compound  symmetry  system  theory  remark  result
SiSn  P63mc  -  MACE-MPA-0 (machine-learned potential)  without LO-TO splitting  ω_max(Γ) 307 1/cm
Cs₂CaMgI₂Br₄  I4/mmm, #139  -  r²SCAN  -  average high-frequency dielectric constant 3.157; static refractive index n(0) averaged over directions 1.777; birefringence Δn (ne − no) 0.031
SrCaAl  P4/nmm  on the lattice of SrCaZn  r²SCAN+D3(BJ)  -  electronic DOS in a window of about ±0.2 eV centered on the Fermi energy 0.960 states/eV per atom
TaAl₂  Pmmn, #59  -  PBEsol  -  V/N 17 Å3/atom
Cd₆Si₂N  Fm3̄m, #225  -  PET-OMAD-S (machine-learned potential)  -  lowest optical-branch frequency at the BZ center (negative for an imaginary mode) -49.52 1/cm
Ca₂H₃Br  P3̄m1, #164  -  PBEsol  doubtful: it relaxed to a cell whose proportions differ from the given one's by over 8%  V/N 14 Å3/atom
Cd₄BeS₄Se  R3m, #160  -  r²SCAN+SOC  doubtful: it includes the strain energy of another functional's geometry  ΔHf -0.8 eV per atom
SrMg₄Sc  F4̄3m, #216  [110] axis strained uniaxially by +1.6%  LDA  -  electronic DOS in a window of about ±0.2 eV centered on the Fermi energy 0.931 states/eV per atom
ZrTi3S8  R-3m  at 1.5 GPa  r²SCAN  -  V/N 20 Å3/atom
Fe₃AlNi₂  P3m1, #156  -  PBEsol+SOC  -  electronic DOS in a window of about ±0.2 eV centered on the Fermi energy 1.038 states/eV per atom; largest local magnetic moment (spin contribution) 2.588 Bohr magnetons; maximum absolute local orbital moment 0.094 Bohr magnetons
CaScCu2Pb2  P-3m1  -  LDA  without LO-TO splitting  ω_max(Γ) 218 1/cm
GeSi₇  P4̄m2, #115  +4.5% (001) biaxial strain  PBEsol  -  theoretical energy band gap 0.0 eV